Calculated properties

At the r²SCAN level, an O atom (bonded to 1 In and 2 Zn; to 1 In, 1 Ga and 2 Zn without the defect; 2.89 Å from the defect) at an O vacancy holding one H (charge +1; as H on metal; the missing O was bonded to 1 In, 2 Ga and 1 Zn; nearest metals Ga at 2.0 Å, Ga at 2.0 Å, Zn at 2.1 Å, In at 2.4 Å and Zn at 3.7 Å) in underdense amorphous InGaZnO4 of density 5.24 g/cm³ (remark: not checked against measurements; a learned potential made the glass; the structure isn't a minimum in HSE06; without the cell's charged background, about 0.2 eV higher per unit of positive charge; with the core hole its sign may differ) shows an initial-state O 1s binding-energy shift (relative to its element's mean in the defect-free film) of -0.46 eV and an initial-state O 1s binding-energy shift (relative to the same atom without the defect) of -0.19 eV.